r2SCAN+U gives CsFeF₄ (Pmma) a mean Cs Bader volume of 33.0 Å^3, a mean Fe Bader volume of 7.2 Å^3 and a mean F Bader volume of 14.9 Å^3.